Within GGA-PBEsol, copper on the nickel site (CuNi) (next to 8 Ni and 4 Pt) in PtNi3 (space group Cmmm) (with 8.33% copper) is found to have a density of states within about 0.4 eV of the Fermi level of 1.444 states/eV per atom, a spin polarisation near the Fermi level of -50.95 % and a largest spin moment on one atom of 0.756 μB.